{"formula": "BaAsS₃", "sg": "P2₁/c, No. 14", "case": "at T = 300 K", "xc": "r²SCAN+rVV10", "lattice thermal conductivity (a) [W/(m K)]": 1.1, "lattice thermal conductivity (b) [W/(m K)]": 1.2, "lattice thermal conductivity (c) [W/(m K)]": 1.6}
{"formula": "La₂PN", "sg": "P2/c, No. 13", "case": "at T = 300 K", "xc": "DFT-r2SCAN", "lattice thermal conductivity (a) [W/(m K)]": 2.7, "lattice thermal conductivity (b) [W/(m K)]": 2.6, "lattice thermal conductivity (c) [W/(m K)]": 4.5}
{"formula": "ZrAl8C7", "sg": "R-3m", "case": "at 600 K", "xc": "DFT-r2SCAN", "lattice thermal conductivity [W/(m K)]": 8.4, "isotopically pure lattice thermal conductivity [W/(m K)]": 8.5, "lattice thermal conductivity in 100 nm grains [W/(m K)]": 6.7, "lattice thermal diffusivity [mm²/s]": 2.7, "isochoric heat capacity [MJ/(m³ K)]": 3.17, "heat capacity weighted anharmonic linewidth percent of frequency": 2.5}
{"formula": "Hg2GeO4", "sg": "Fddd", "case": "at 300 K", "xc": "r²SCAN+rVV10", "lattice thermal conductivity [W/(m K)]": 3.0, "isotopically pure lattice thermal conductivity [W/(m K)]": 3.0, "lattice thermal conductivity in 100 nm grains [W/(m K)]": 2.3, "lattice thermal diffusivity [mm²/s]": 1.3, "isochoric heat capacity [MJ/(m³ K)]": 2.31, "heat capacity weighted anharmonic linewidth percent of frequency": 3.4}
{"formula": "AgBiOF₂", "sg": "Cmcm, No. 63", "case": "at T = 300 K", "xc": "DFT-r2SCAN", "lattice thermal conductivity (a) [W/(m K)]": 2.4, "lattice thermal conductivity (b) [W/(m K)]": 1.2, "lattice thermal conductivity (c) [W/(m K)]": 2.2}
{"formula": "La₆FeGe₂S₁₄", "sg": "P3, No. 143", "case": "at T = 300 K", "xc": "DFT-r2SCAN", "lattice thermal conductivity [W/(m K)]": 0.72, "isotopically pure lattice thermal conductivity [W/(m K)]": 0.73, "lattice thermal conductivity in 100 nm grains [W/(m K)]": 0.63, "lattice thermal diffusivity [mm²/s]": 0.45, "isochoric heat capacity [MJ/(m³ K)]": 1.61, "heat capacity weighted anharmonic linewidth percent of frequency": 5.4}
{"formula": "RhSiTe₃", "sg": "R-3, No. 148", "case": "at T = 600 K", "xc": "r²SCAN+rVV10", "lattice thermal conductivity (a) [W/(m K)]": 11, "lattice thermal conductivity (b) [W/(m K)]": 11, "lattice thermal conductivity (c) [W/(m K)]": 0.81}
{"formula": "Ca₂(BO₃)Cl", "sg": "P2₁/c, No. 14", "case": "at T = 600 K", "xc": "DFT-r2SCAN", "lattice thermal conductivity [W/(m K)]": 2.0, "isotopically pure lattice thermal conductivity [W/(m K)]": 2.1, "lattice thermal conductivity in 100 nm grains [W/(m K)]": 1.8, "lattice thermal diffusivity [mm²/s]": 0.81, "isochoric heat capacity [MJ/(m³ K)]": 2.48, "heat capacity weighted anharmonic linewidth percent of frequency": 3.9}
{"formula": "Sr2PbO4", "sg": "Pbam", "case": "at 300 K", "xc": "DFT-r2SCAN", "lattice thermal conductivity [W/(m K)]": 7.0, "isotopically pure lattice thermal conductivity [W/(m K)]": 7.0, "lattice thermal conductivity in 100 nm grains [W/(m K)]": 4.2, "lattice thermal diffusivity [mm²/s]": 3.1, "isochoric heat capacity [MJ/(m³ K)]": 2.27, "heat capacity weighted anharmonic linewidth percent of frequency": 2.6}
{"formula": "SnS2", "sg": "R-3m", "case": "at 600 K", "xc": "r²SCAN+rVV10", "lattice thermal conductivity (a) [W/(m K)]": 6.9, "lattice thermal conductivity (b) [W/(m K)]": 6.9, "lattice thermal conductivity (c) [W/(m K)]": 0.91}
{"formula": "Sc₂GeO₅", "sg": "C2/c, No. 15", "case": "at T = 600 K", "xc": "DFT-r2SCAN", "lattice thermal conductivity [W/(m K)]": 4.9, "isotopically pure lattice thermal conductivity [W/(m K)]": 4.9, "lattice thermal conductivity in 100 nm grains [W/(m K)]": 3.6, "lattice thermal diffusivity [mm²/s]": 1.6, "isochoric heat capacity [MJ/(m³ K)]": 2.98, "heat capacity weighted anharmonic linewidth percent of frequency": 2.9}
{"formula": "MnGa₂TeO₈", "sg": "Cmmm, No. 65", "case": "at T = 300 K", "xc": "r²SCAN+U", "lattice thermal conductivity (a) [W/(m K)]": 27, "lattice thermal conductivity (b) [W/(m K)]": 13, "lattice thermal conductivity (c) [W/(m K)]": 30}